We ran DFT-PBEsol on a two-dimensional structure of W2MoS6 (ε_biax = +1% in plane) and found that its calculated lowest direct band-gap energy E_dir is 1.728 eV.

When TiTaCo6 [P4/mmm] is calculated with DFT (LDA), the formation enthalpy is -0.35 eV atom⁻¹.

When spinel MgRh2O4 is calculated with HSE06@PBE, the calculated E_gap is 2.90 eV.

We ran PBE+U on Pb2BiVO6 [P4/mmm] (remark: not the ground state) and found that its total DOS at the Fermi energy is 0.052 states/eV per atom, its near-EF spin polarization is 4.72 % and its maximum local spin moment is 1.017 μB.

When manganese diboride (MnB2) [P6/mmm] is calculated with PW91 (remark: not the ground state), the magnetization M is 0.60 μ_B/atom. In the lab, it shows a saturation moment per atom of 0.19 μB (per Mn atom, corrected for Mn3B4 impurity).

We ran r2SCAN+rVV10 on Ba2ZrPbO6 [Fm-3m] (ε_biax = -2% in the (001) plane) (remark: doubtful) and found that its harmonic average of the effective mass of holes over crystal directions is 1.250 m_e.

When NbW3C2N2 [Pmm2] (ε_biax = +1% in the (001) plane) is calculated with DFT-r2SCAN (remark: doubtful), the E_strained − E_unstrained is 5.444 meV per atom.

When gallium mononitride (GaN) is calculated with GW (G0W0@PBE), the calculated E_gap is 3.12 eV. Experimentally, it has a band gap of 3.5 eV (wurtzite, 300 K).

We ran PW91 on LaRe2SiC [Cmcm] and found that its density of electronic states g(E) within roughly 0.2 eV on either side of the Fermi level is 0.500 states/eV per atom.

When a two-dimensional structure of MoSSe is calculated with DFT-PBEsol, the a-axis length is 3.203 angstrom, the average nearest-neighbor distance is 2.435 angstrom and the thickness excluding van der Waals radii is 3.223 angstrom.

When PbRu2SnO6 [P4/mmm] is calculated with DFT-PBEsol, the density of electronic states g(E) within roughly 0.2 eV on either side of the Fermi level is 1.009 states/eV per atom.

When Cd2SeTe [R3m] (ε_biax = +1.5% in the (0001) plane) is calculated with vdW-DF2, the calculated E_gap is 0.00 eV.